the gas-phase dissociative ionization e⁻ + Nb(NtBu)F2 → NbF2⁺ + NtBu + 2 e⁻ was studied in r2SCAN-D4//ωB97X-D3(BJ) (remark: not checked against measurements), where its thermochemical threshold energy at 0 K equals 13.39 eV.
polar orthorhombic (Pca21) ZrO2 with Ba on 3.12% of the cation sites and compensating vacancies on 1.56% of the O sites (+3% biaxially strained (001) film, disorder represented by a single Zr31BaO63 SQS, concerted polarization flip, polar and spacer layers exchanging roles) was studied in r2SCAN+rVV10 (remark: this method missed its lab check; the path passes a structure below both polar states; real films switch at far lower fields), where its intrinsic coercive field from the path's steepest slope (forward) equals 18.5 MV/cm and its intrinsic coercive field from the path's steepest slope (backward) equals 18.3 MV/cm.
A Zn atom (bonded to 4 O; 3.23 Å from the defect) at interstitial H (charge -1; as H on metal; nearest metals Zn at 1.7 Å, Zn at 1.7 Å, Zn at 2.6 Å, In at 3.0 Å and Zn at 3.1 Å) in amorphous In-Zn-O with In:Zn = 1:3 was studied in HSE06 on r2SCAN geometries (remark: such values missed their lab check; a learned potential made the glass; usually not the lowest form at this charge; includes a lasting rearrangement of the glass), where its quadrupole coupling C_Q of ⁶⁷Zn equals 21.4 MHz.
interstitial H near the interface of SiO2 on Si0.75Ge0.25(001) strained to Si (8.3 Å into the Si0.75Ge0.25 from interface 1, bonded to 1 Ge + 1 Si at charge +1, bonded to 1 Si at charge -1) was studied in TASK (remark: one site in one model; shallow levels aren't counted), where its stable charge with the Fermi level at the VBM of Si0.75Ge0.25 equals 1 e and its stable charge with the Fermi level at the CBM of Si0.75Ge0.25 equals -1 e.
Within ωB97X-D3(BJ), gaseous AlHBr2 (name: dibromohydridoaluminium) is found to have a Al-H distance of 1.561 Å, a Al-Br distance (center to ligand) of 2.232 Å, a Br-Al-Br angle of 118 degrees and a Br-Al-H angle of 121 degrees.
Ti migration by the interstitial mechanism in C (space group Fd-3m) (path: the lowest for long-range travel, charge 0) was studied in r2SCAN (remark: this method missed its lab check), where its migration barrier at a hydrostatic volume change of -1.5% equals 1.533 eV, its migration barrier at a hydrostatic volume change of +1.5% equals 1.522 eV, its migration barrier at -2% biaxial strain in the (001) plane in the most favourable orientation equals 1.501 eV, its migration barrier at +2% biaxial strain in the (001) plane in the most favourable orientation equals 1.477 eV, its migration barrier at -1% strain under uniaxial stress along [110] in the most favourable orientation equals 1.647 eV and its migration barrier at +1% strain under uniaxial stress along [110] in the most favourable orientation equals 1.639 eV.
gaseous InCl(NH2)2⁺ (doublet, cation of: diamidochloroindium) was studied in ωB97X-D3(BJ), where its In-Cl distance equals 2.238 Å, its shortest In-N distance (center to ligand) equals 1.952 Å, its longest In-N distance (center to ligand) equals 2.272 Å, its smallest Cl-In-N angle equals 99 degrees, its largest Cl-In-N angle equals 154 degrees and its N-In-N angle equals 106 degrees.
the reaction AlI2* + NiCl2* → AlClI2* + NiCl* on Al/Ni-terminated NiAl(110) was studied in rev-vdW-DF2 (remark: this method puts whole depositions too far uphill; a pose with a barely broken bond is lower), where its reaction energy (each species adsorbed separately) equals -0.13 eV.
Within r2SCAN, Ag replacing Ga in IGZO (space group No. 10) (no cation disorder, lowest-energy defect geometry at each charge) (remark: the supercell may bias an open shell's anisotropy; not checked against measurements) is found to have a slope of the formation energy with tensile biaxial strain in the (001) plane (charge -1, Fermi level at the valence band top) of -181 meV/% and a slope of the formation energy with tensile strain under uniaxial stress along [100] (charge -1, Fermi level at the valence band top) of -31 meV/%.
Within transition-state theory on HSE06-D3(BJ)//r2SCAN+rVV10, the reaction N-H* + MoOF4 → N-MoF4(OH)* on AlN(0001), with NH2 on three in four of the top Al atoms and NH3 on the rest (1.00 nm² cell, gas at 10 Pa) (remark: r2SCAN+rVV10 missed its lab check on sticking probabilities; a lower path may exist; includes a surface proton's move; other bonds change too; the polar slab has an unscreened field; the product can fall back, so it assumes a further step that takes 1 s; with estimated vibrations) is found to have a log10 of the net rate per site in s⁻¹, ignoring competing reactions (150 °C) of 1.5, a log10 of the net rate per site in s⁻¹, ignoring competing reactions (250 °C) of -1.3, a log10 of the net rate per site in s⁻¹, ignoring competing reactions (350 °C) of -3.1 and a log10 of the net rate per site in s⁻¹, ignoring competing reactions (450 °C) of -4.5.
In-substituted ZnO (P63mc, Zn-site dopant fraction 6.25%, dopant concentration 2.6×10²¹ cm⁻³) (periodic charge-neutral doping, pristine r2SCAN lattice constants, SOC not included) was studied in HSE06 on r2SCAN geometries (remark: not checked against measurements), where its dopant scattering potential for electrons (rms matrix element times cell volume, between states 0.60 Å⁻¹ apart and 1.05 eV from the band edge) equals 120 eV Å³.
Within HSE06 on r2SCAN+rVV10 geometries, a free-standing (110) film of 4 cation layers cut from polar orthorhombic (Pca21) HfO2 (polar axis c, bare) (remark: not checked against measurements) is found to have a surface energy (mean of both faces) of 1.6 J/m2, an energy relative to the bulk monoclinic (P21/c) phase of 974.1 meV per cation, an energy of the crystal that it was cut from relative to the bulk monoclinic (P21/c) phase of 72.4 meV per cation and a magnitude of the difference between its faces' vacuum levels of 0.00 eV.
the gas-phase ion-pair formation e⁻ + VO(OMe)2 → V(OMe)2⁺ + O⁻ + e⁻ was studied in r2SCAN-D4//ωB97X-D3(BJ) (remark: not checked against measurements), where its thermochemical threshold energy at 0 K equals 12.09 eV.
Within rev-vdW-DF2, BF adsorbed on the Mo (110) facet is found to have a net Bader charge on the adsorbate of -0.51 e, a work function change on adsorption (one adsorbate per 1.12 nm²) of 0.27 eV and a highest harmonic wavenumber of the adsorbate of 1191 cm-1.
C diffusion into the Al-terminated Al3Ti(110) surface (C at 1.4 at./nm², from its strongest binding site on the surface to its strongest within 2.15 Å below it) was studied in rev-vdW-DF2 (remark: not checked against measurements), where its rate prefactor (300 °C) equals 7.7e+12 s⁻¹.
Within ωB97M-V/C-PCM//B3LYP-D4, the aqueous scission of the silicon–oxygen bond in Si(OSiH3)(OH)2-OSiH3 (a molecular model for SiO2) by H3PO4 in the presence of H3O⁺ (microsolvated by 3 additional H2O, c(preassociated etchant) = 1 mol/L, associative path) (remark: this method missed its lab check) is found to have a Gibbs energy barrier at 25 °C (largest rise from the reactants or any minimum reached first) of 68.2 kJ/mol and a log10 of the Eyring rate per bond in s⁻¹ (25 °C, 1 mol/L of preassociated etchant) of 0.9.